Calculated properties

According to PET-OMat-S (machine-learned potential), Al2InGaSe4 (space group I222, No. 23) (remark: doubtful: the cell and its end members may not have kept one structure) has an energy of mixing from In3GaSe4 and Al3GaSe4 in the I-42m structure of -67.95 meV/atom.
At the LDA level, AlIn2GaSe4 (space group I222, No. 23) (remark: doubtful: it includes the strain energy of another functional's geometry) shows an energy of mixing from In3GaSe4 and Al3GaSe4 in the I-42m structure of 76.82 meV/atom.